First-principles data

Compound, System, Theory, Remark, "ΔE_seg(Ga) relative to the middle of the film, < 0 if favorable [eV per Ga]"
vacuum-separated ZrO2 (101) slab containing 6 cation planes and constructed from the tetragonal structure (space group P42/nmc), "indices referred to a 3.6 × 3.6 × 5.2 Å cell, clean surfaces, 2 Ga substituting for Zr and 1 O vacancy per 45 Å² surface cell, dopants in the second cation layer from the surface", r²SCAN+rVV10, this method missed its lab check; the doped film is only metastable with the dopants in the middle, -0.405
a free-standing (100) film of 6 cation layers cut from polar orthorhombic (Pca21) Hf0.5Zr0.5O2, "polar axis c, Hf and Zr in alternate planes, 1×2 cell, bare, doped with 2 Ga for Hf and 1 O vacancy per 51 Å² cell, dopants in the second cation layer at the face with the lower vacuum level before doping", PBEsol on r²SCAN+rVV10 geometries, the same calculation in r2SCAN+rVV10 missed its lab check; the doped film is only metastable; the doped film is only metastable with the dopants in the middle, -0.536